Calculated properties

When BiSbTe2 (space group P3m1) (-3.6% biaxial strain in the (0001) plane) is calculated with MACE-MPA-0+D3(BJ) (machine-learned potential), the strain energy is 14.09 meV atom⁻¹ and the mean in-plane stress σ_∥ (positive = tensile) is -1.954 GPa.

We ran PBE on zincblende zinc sulfide (space group F-43m, No. 216) (biaxial ε_∥ = -1.2%, (001) plane) and found that its strain energy is 1.938 meV atom⁻¹ and its mean in-plane stress σ_∥ (positive = tensile) is -1.107 GPa.

When PbCd2F6 (space group I4/mmm, No. 139) (biaxial ε_∥ = +3%, (001) plane) is calculated with PBE (remark: doubtful), the strain energy is 11.11 meV atom⁻¹.

We ran PBE on SiGe7 (space group Pmm2) (+0.5% biaxial strain in the (001) plane) and found that its strain energy is 0.567 meV atom⁻¹ and its mean in-plane stress σ_∥ (positive = tensile) is 0.756 GPa.

When ordered Sn0.125Ge0.875 (space group Pmm2, No. 25) (biaxial ε_∥ = -0.8%, (001) plane) is calculated with PET-OMat-S (machine-learned potential), the strain energy is 1.337 meV atom⁻¹ and the mean in-plane stress σ_∥ (positive = tensile) is -1.015 GPa.

We ran PET-OMat-S (machine-learned potential) on ZnInAlO4 (space group Imma, No. 74) ([010] axis strained by -4.5%, remaining dimensions unchanged) and found that its strain energy is 20.13 meV atom⁻¹ and its σ_uniaxial (tensile > 0) is -12.90 GPa.

We ran PBEsol on In2Ga2P3As (space group R3m) (-3% uniaxial strain along [0001]) and found that its strain energy is 8.566 meV atom⁻¹ and its σ_uniaxial (tensile > 0) is -3.806 GPa.

When TiWCo4 (space group F-43m, No. 216) ((111) plane strained biaxially by +2.25%, remaining dimensions unchanged) is calculated with MACE-MPA-0 (machine-learned potential), the strain energy is 17.01 meV atom⁻¹ and the mean in-plane stress σ_∥ (positive = tensile) is 9.302 GPa.

When Ca3CdF8 (space group Cmmm, No. 65) (uniaxial strain ε = -2% along [001]) is calculated with PBE, the strain energy is 1.663 meV atom⁻¹ and the σ_uniaxial (tensile > 0) is -1.695 GPa.

We ran LDA on Pb6S3SeTe2 (space group C2/m, No. 12) (biaxial ε_∥ = -0.5%, (100) plane) and found that its strain energy is 0.472 meV atom⁻¹ and its mean in-plane stress σ_∥ (positive = tensile) is -0.568 GPa.

When β-gallium oxide (space group C2/m, No. 12) (biaxial ε_∥ = +1.2%, (001) plane) is calculated with MACE-MPA-0+D3(BJ) (machine-learned potential), the strain energy is 3.068 meV atom⁻¹ and the mean in-plane stress σ_∥ (positive = tensile) is 3.775 GPa.

When Zn2InAl3O8 (space group Cm, No. 8) (uniaxial strain ε = -1% along [100]) is calculated with PBE, the strain energy is 0.856 meV atom⁻¹ and the σ_uniaxial (tensile > 0) is -2.409 GPa.

We ran SevenNet-l3i5 (machine-learned potential) on TiNb2CN2 (space group P3m1, No. 156) (uniaxial strain ε = +2.4% along [11-20]) and found that its strain energy is 5.040 meV atom⁻¹ and its σ_uniaxial (tensile > 0) is 6.215 GPa.

When K2NaCl3 (space group P-3m1, No. 164) (biaxial ε_∥ = -0.75%, (0001) plane) is calculated with MACE-MPA-0 (machine-learned potential), the strain energy is 0.307 meV atom⁻¹ and the mean in-plane stress σ_∥ (positive = tensile) is -0.222 GPa.

When ordered Ga0.5Al0.5P (space group P-4m2, No. 115) ([100] axis strained by +3%, remaining dimensions unchanged) is calculated with GFN1-xTB (tight binding), the strain energy is 7.406 meV atom⁻¹ and the σ_uniaxial (tensile > 0) is 3.518 GPa.

We ran MACE-MPA-0 (machine-learned potential) on beta-lutetium pyrosilicate ((010) plane strained biaxially by +2%, remaining dimensions unchanged) and found that its strain energy is 11.14 meV atom⁻¹ and its mean in-plane stress σ_∥ (positive = tensile) is 6.743 GPa.